Calculated properties

Within HSE06@PBE, the ferroelectric NaNO2(0 1 0) surface (film thickness 5.4 Å) is found to have an ionization energy of 7.7 eV.

the monoclinic Si4CGe3(0 1 0) surface (Cm) (film thickness 3.7 Å) was studied in DFT (LDA), where its ionization energy equals 5.2 eV.

Within DFT (PBEsol), the (11-20) face of trigonal cadmium tin antimonide (CdSnSb2) (P3m1) (film thickness 9.2 Å) is found to have an electron affinity of 4.3 eV.

Within HSE06@PBE, the (010) surface of CdZn2SSe2 (Cm) (4.1 Å film) is found to have a computed smallest direct gap of 3.235 eV.

Within DFT (PBE), the (111) surface of L12 Ni3Mn (Pm-3m) (6.1 Å film) is found to have a density of states within about 0.2 eV of the Fermi level of 1.310 states/eV per atom, a spin polarisation near the Fermi level of -28.62 % and a largest spin moment on one atom of 3.529 μB.

the hexagonal intermetallic Mn3Pt(0001) surface (P63/mmc) (film thickness 7.9 Å) was studied in DFT (PBEsol) (remark: doubtful: it includes the strain energy of another functional's geometry), where its surface energy equals 2.9 J/m2.

zinc-blende CuCl was studied in DFT (PBEsol), where its bulk modulus equals 62 GPa. In experiments on CuCl (F-43m), the bulk modulus is 39.3 GPa (sphalerite).

rhombohedral InSbSeTe2 (R3m) was studied in PBE+D3(BJ), where its lattice constant a equals 4.189 Å and its lattice constant c equals 28.74 Å.

Neutral Sn on the Ge site in orthorhombic ordered Sn0.5Ge0.5O2 (Pnc2) (periodic cell with 24 atoms) was studied in DFT (PBEsol), where its mean outward shift of the defect site's first shell of neighbours equals 0.115 Å and its largest shift of a host atom equals 0.142 Å.

dyscrasite (Ag3Sb) (Pmm2) was studied in DFT (PBEsol), where its density of states within about 0.4 eV of the Fermi level equals 0.285 states/eV per atom.

Within DFT (PBEsol), the orthorhombic ordered Mg0.5Cd0.5F2(1 0 0) surface (Cmmm) (film thickness 3.5 Å) is found to have a surface energy of 0.8 J/m2.

Within DFT (LDA), a neutral Se monovacancy (site 2 of 3) in a sheet of ordered GeS0.25Se0.75 (vs. pure elements, 32 atoms/cell) (remark: doubtful) is found to have a formation energy of 2.1 eV.

The (1 0 0) face of orthorhombic nickel indium antimonide (Ni2InSb) (Pmn21) (film thickness 3.8 Å) was studied in DFT (PBEsol), where its computed band gap equals 0.0 eV.

Within DFT (PBEsol), the tetragonal SiO2(1 1 0) surface (I-4) (film thickness 12.5 Å) (remark: doubtful: it includes the strain energy of another functional's geometry) is found to have a surface energy of 1.7 J/m2. As measured, SiO2 (phase not stated) has a mean surface energy of 0.307 J/m² (silica).

Within SevenNet-l3i5 (machine-learned potential), orthorhombic iridium tin oxide (IrSnO4) (Cmmm) is found to have a shear modulus (Hill average) of 81.49 GPa and a Young's modulus (Hill average) of 216.5 GPa.

Within DFT (PBEsol), tetragonal lanthanum copper silicide (LaCu2Si2) (I4/mmm) is found to have a formation energy of -0.6 eV/atom.